{"compound": "Gd9C2O6Cl2", "space_group": "R-3m", "method": "PBE", "maximum atomic magnetic moment μ_max [μ_B]": 6.85, "saturation magnetisation μ_0M_s [T]": 0.00, "absolute spin polarisation at the Fermi level [%]": 0.0, "energy by which FM order is favored over the best competing order [meV per magnetic atom]": -15}
{"compound": "OsAlGe", "space_group": "P4mm, no. 99", "method": "r2SCAN", "net magnetic moment μ [μB/atom]": 0.0}
{"compound": "BaThI₆", "space_group": "R3, no. 146", "method": "r2SCAN", "formation enthalpy [eV per atom]": -1.6}
{"compound": "Ca₂V₃O₅", "space_group": "P4₂, no. 77", "method": "PBEsol", "calculated density [g/cm^3]": 4.84}
{"compound": "CsBiF4", "space_group": "R-3m", "method": "r2SCAN", "calculated density [g/cm^3]": 5.84, "E_hull (compound itself excluded from the hull) [meV per atom]": 41, "cohesive energy [eV per atom]": 3.81}
{"compound": "NaClO₂", "space_group": "C2/c, no. 15", "method": "HSE06", "computed electronic band gap [eV]": 4.3}
{"compound": "VIrPt₂", "space_group": "P4/mmm, no. 123", "system": "spin-paired calculation", "method": "r2SCAN", "mean atomic volume [Å3/atom]": 14}
{"compound": "Hg₂S", "space_group": "P3₁21, no. 152", "method": "HSE06+D3", "net magnetic moment μ [μB/atom]": 0.0}
{"compound": "Rb₂Ba₂Te₃", "space_group": "I2₁3, no. 199", "method": "r2SCAN+rVV10", "static k value": 11}
{"compound": "AgRhRuBr₆", "space_group": "Fdd2, no. 43", "method": "r2SCAN+rVV10", "mean atomic volume [Å3/atom]": 25}
{"compound": "CePd₂BiSb", "space_group": "P4/nmm, no. 129", "method": "r2SCAN", "calculated density [g/cm^3]": 9.56, "E_hull (compound itself excluded from the hull) [meV per atom]": 46, "cohesive energy [eV per atom]": 4.19}
{"compound": "strontium lutetium oxide", "space_group": "Cmcm, no. 63", "method": "r2SCAN+U", "formation enthalpy [eV per atom]": -3.7}
{"compound": "lithium tetrahydridoborate", "space_group": "I4̄2m, no. 121", "method": "r2SCAN", "mean atomic volume [Å3/atom]": 8}
{"compound": "Li5CuO2(O2)2", "space_group": "C2/m", "method": "PBE", "mean atomic volume [Å3/atom]": 9}
{"compound": "Ta₃Mn₈Al₅", "space_group": "I4/mmm, no. 139", "method": "r2SCAN", "net magnetic moment μ [μB/atom]": 1.3}
{"compound": "zirconium(IV) oxide", "space_group": "Pca2₁, no. 29", "method": "r2SCAN", "net magnetic moment μ [μB/atom]": 0.0}